| formula | space group | system | theory | remark | result |
|---|---|---|---|---|---|
| borophosphosilicate glass with three B and two P to 14 Si (modelled as Si28B6P4O75) | - | reaction B-O + HCl → B-Cl + H-O of one molecule with one B-O bond, at one 1.35 Å bond picked as typical, with the attacked B bonded to 3 O, and the leaving O to 1 B and 1 Si at an angle of 142° to the bond | r²SCAN+rVV10 | not checked against measurements; the glass is a bond-switching model | encounter complex energy relative to the infinitely separated molecule and glass -0.19 eV |
| clean copper (111) surface | - | reaction RuO4 → RuO3* + O* at a full inhibitor layer of 2,2,6,6-tetramethyl-3,5-heptanedione (enol) (bound by Hthd → C11H19O2* + ½ H2; 1.3 per nm²), A = 1.48 nm², P = 10 Pa | transition-state theory on rev-vdW-DF2//r²SCAN+rVV10 | not checked against measurements; from a constrained structure, not a true saddle; the inhibitors move aside, over an unknown barrier; with estimated vibrations | activation energy for reaction out of the adsorbed state from the Arrhenius equation at 250 °C 0.61 eV; log10(k/s⁻¹) from the adsorbed state at 250 °C 7.3; log10 of the reverse rate constant in s⁻¹ at 250 °C 12.5; base-10 logarithm of the per-site forward rate in s⁻¹ at 250 °C, assuming no reverse reaction 4.3 |
| elemental silicon | Fd3̄m, no. 227 | Ni interstitial at the (111) intrinsic stacking fault, defect charge of 0 | HSE06 on r²SCAN geometries (VASP) | not checked against measurements | defect–fault interaction energy at the energetically preferred fault site, negative if attractive -0.257 eV |
| indium gallium zinc oxide | P2/m, no. 10 | point defect Au_{Ga}, no cation disorder, net spin moment per supercell 0 μB in charge state 0 and 1 μB in charge state -1 | DD-r²SCAN | such values missed their lab check | vertical defect-to-conduction-band transition energy, initial charge -1 2.35 eV; vertical emission energy for radiative capture of a hole by the defect in charge state -1 1.73 eV |
| additional Na atom in porous low-k organosilicate (SiCOH) containing two CH3 groups for every three Si | - | charge state 0, averaged over cells | PBEsol on r²SCAN geometries | not checked against measurements; the glass is a bond-switching model | migration barrier over 10 Å from the lowest-energy site 0.23 eV |
| α-cristobalite SiO₂(101) surface with 4.9 single silanol groups per nm² | - | surface O atom (bonded to Si, and to Hf of the adsorbate; 0.4 Å below the adsorbate-free surface's top heavy atom) beside the adsorbed product of the step O-Hf(OEt)3* + H2O → O-Hf(OH)(OEt)2* + EtOH (earlier: Hf(OEt)4 monomer binds at O-H and loses OEt as EtOH), adsorbate coverage of 0.61 per nm² | r²SCAN ΔSCF on r²SCAN+rVV10 geometries | its lab check passed, but had no case like this; the product may have lower forms | O 1s core-electron binding energy (CEBE) from the adsorbate-free substrate's vacuum level on a scale anchored to one measured line 536.96 eV; oxygen 1s core-electron binding energy shift (ΔCEBE) from the same level in the substrate -1.02 eV; initial-state component of the O 1s binding energy shift with respect to the substrate line -0.46 eV; final-state (screening) contribution to the O 1s binding energy shift from the substrate line -0.56 eV |
| rutile TiO2 | - | (001) film clamped to the lattice of IrO2, space group P42/mnm, the ideal rutile cell's axes a ≤ b, single domain at 0 K and fixed strain | PBEsol | the same calculation in r2SCAN+rVV10 missed its lab check; undoped rutile TiO2 comes out much too soft | large-signal out-of-plane permittivity over ±1 MV/cm 298; induced out-of-plane polarisation at a field of 1 MV/cm 26.27 μC cm⁻²; stored energy density at an out-of-plane field of 1 MV/cm 11.44 J/cm³ |
| an adlayer of atomic Cl on Si-terminated TiSi(210) (axes b < c < a) | - | 0.97 nm² cell | RPBE//rev-vdW-DF2 | not checked against measurements | E_form per adsorbate (mean, 8.2 nm⁻², Cl₂(g) reference) -1.53 eV; E_form per adsorbate (mean, 10.3 nm⁻², Cl₂(g) reference) -1.23 eV |